First-principles data

1. individual Ga atom on the (110) surface of W: r2SCAN+rVV10 distance to the nearest W atom (at its lowest site) 2.54 Å, height above the clean surface's outermost atom (at its lowest site) 1.91 Å, Bader charge (at its lowest site) -0.12 e, magnitude of its Hirshfeld spin moment (at its lowest site) 0.00 μB